DFT results

## Mo1 Zn3 [Pm3̄m, no. 221]
r2SCAN+DMFT at 600 K with a fixed double counting results
smaller of the magnetic-ion shares of the valence and conduction band edge states in DMFT, taken as 0 when no gap exists or a wide band sets it: 0.00 %

## beryllium monosulfide [P6₃mc, no. 186]
DFT (r2SCAN) results
crystal density: 2.36 g/cc
energy relative to the most stable decomposition products: -1218 meV/atom
cohesive energy: 4.60 eV/atom
measured: BeS (cubic, F-43m): density = 2.36 g/cm³ (298 K); BeS (zincblende, F-43m): cohesive energy = 200.8 kcal/mol

## Hf1 O7 Ru1 Ta1 [Pna2₁, no. 33]
r2SCAN+rVV10 results
crystal density: 8.16 g/cc
energy relative to the most stable decomposition products: 70 meV/atom
cohesive energy: 6.73 eV/atom

## Hf1 Mn1 Zn2 [P2₁/m, no. 11], compare: mixture
PBEsol against the same mixture relaxed again results
formation energy with respect to competing phases (PBEsol): -33 meV/atom

## La6Gd2O11 [P-3m1], (01-14) surface
DFT (r2SCAN) results
specific surface energy: 0.76 J m-2

## Gd1 In3 O6 [P2₁2₁2₁, no. 19]
DFT (r2SCAN) results
atomic volume: 13.2 Å^3/atom

## Mn1 O6 Sr1 W1 [P6₃22, no. 182]
r2SCAN+U results
crystal density: 5.84 g/cc
energy relative to the most stable decomposition products: 39 meV/atom

## Cs2 Pb1 Sn1 [Ibca, no. 73]
r2SCAN+rVV10 results
calculated band gap: 0.73 eV

## SnSiSe3 [P21/m]
rev-vdW-DF2 results
crystal density: 4.79 g/cc

## Ca1 Mn1 O6 Y1 Zr1 [Cc, no. 9]
hybrid DFT (HSE06) results
calculated band gap: 2.09 eV

## Br1 F2 V1 [P4/mmm, no. 123]
r2SCAN+U results
atomic volume: 19.0 Å^3/atom

## copper(I) ferrite [I2₁3, no. 199]
hybrid DFT (HSE06) results
formation energy: -1.12 eV/atom
measured: CuFeO2 (R-3m): formation enthalpy = -127.3 kcal/mol (single crystal, 298 K)